First-principles data

We ran r2SCAN meta-GGA on Ni3Cu in P4/nmm (remark: the magnetic order is undecided) and found that its net moment is 0.51 μB per atom.
When Mn2O3 in Pmma is calculated with r2SCAN meta-GGA, the net moment is 0.00 μB per atom.
We ran r²SCAN+rVV10 on BaMgBiI in P-3m1 and found that its net moment is 0.00 μB per atom.
When (C2H2N4)(Cl2) in P-1 is calculated with r²SCAN+D4, the net moment is 0.00 μB per atom.
When CrF3 in R-3c is calculated with r²SCAN+rVV10, the net moment is 0.00 μB per atom.
When ThOsIn in Pnma is calculated with r2SCAN meta-GGA, the net moment is 0.00 μB per atom.
We ran DFT (PBE) on Ta3B4C in R-3m and found that its net moment is 0.00 μB per atom.
We ran DFT (PBE) on Ba4NiCoN4 in P4/mmm and found that its net moment is 0.00 μB per atom.